First-principles data

r²SCAN+rVV10 predicts that GaTiSbO6 (P-31c) has a density ρ of 6.02 g/cm3, an E_hull (compound itself excluded from the hull) of 70 meV atom⁻¹ and an energy of cohesion of 5.40 eV/atom.
r²SCAN predicts that NiAl3O6 (R3, no. 146) has a modulus of rigidity of 134 GPa and a Young's modulus E of 340 GPa.
r²SCAN predicts that TaNb2O5 (R-3, no. 148) has a heat of formation of -2.71 eV/atom.
r²SCAN predicts that Cu3MnCr4O12 (Im-3) has an atomic volume of 9.3 A^3/atom.
r²SCAN gives the Fe6SeO12(01-12) surface (R-3, no. 148) a specific surface energy of 0.98 J/m^2.
SCAN predicts that Ti2IrO6 (P21/c, no. 14) has a magnetic moment per atom of 0.00 μ_B/atom.
r²SCAN+U gives CrOsTcO6 (R3, no. 146) a magnetic moment per atom of 0.33 μ_B/atom.
r²SCAN predicts that the Th14Hf7TiO44(110) surface (P1, no. 1) has a specific surface energy of 1.34 J/m^2.
r²SCAN predicts that Y2NiSi2 (C2/m, no. 12) has a heat of formation of -0.86 eV/atom.
r²SCAN predicts that Hf6GaSb (Pm-3, no. 200) has a heat of formation of -0.24 eV/atom.
r²SCAN gives HfWO4 (P21/c) a computed min. direct gap of 0.61 eV.
r²SCAN+rVV10 gives millerite (NiS) (R3m) (remark: the magnetic order is undecided) a maximum local magnetic moment of 0.30 Bohr magnetons, a magnetisation μ0M of 0.00 T, a magnitude of the spin polarisation of the Fermi-level density of states of 0.00 % and an E(lowest non-FM order) − E(FM) of -1.1 meV per magnetic atom. When NiS (hexagonal, P63/mmc) is measured, the ordered moment is 1.7 μB (for Ni, neutron diffraction).
r²SCAN predicts that CaMo6S8 (R-3, no. 148) has a magnetic moment per atom of 0.00 μ_B/atom.
r²SCAN gives Ga2AlB3 (P-1, no. 2) (without spin polarization) a computed band gap Eg of 0.00 eV.
HSE gives HgBeTe2 (I-42d) a computed band gap Eg of 1.91 eV.
r²SCAN+U predicts that FeAlCr2O6 (R3, no. 146) has a magnetic moment per atom of 0.10 μ_B/atom.
r²SCAN+rVV10 gives (O2)Al2F8 (C2, no. 5) a heat of formation of -2.56 eV/atom.
r²SCAN gives Sc3O5 (P1, no. 1) a heat of formation of -3.51 eV/atom.
r²SCAN gives CrNi2Ga2 (Pm, no. 6) a maximum local magnetic moment of 2.66 Bohr magnetons, a magnetisation μ0M of 0.00 T and a magnitude of the spin polarisation of the Fermi-level density of states of 4 %.
r²SCANh predicts that Y9Sb7O24 (R3m, no. 160) has a computed min. direct gap of 3.86 eV, a computed energy gap including spin-orbit interaction of 3.85 eV, a density ρ of 5.50 g/cm3 and an E_hull (compound itself excluded from the hull) of 46 meV atom⁻¹.
r²SCAN gives Al4SiC2 (P3) a density ρ of 2.83 g/cm3, an E_hull (compound itself excluded from the hull) of 136 meV atom⁻¹, an energy of cohesion of 4.92 eV/atom and a density of states at the Fermi level of 0.24 per eV per atom.
r²SCAN predicts that NiZn2Al (P4/mmm, no. 123) has an atomic volume of 12.8 A^3/atom.
r²SCAN predicts that InGeO (Cmme, no. 67) has a heat of formation of -1.01 eV/atom.
r²SCAN+rVV10 predicts that Ag2SiSe3 (Cmc21, no. 36) (without spin polarization) has an atomic volume of 24.2 A^3/atom.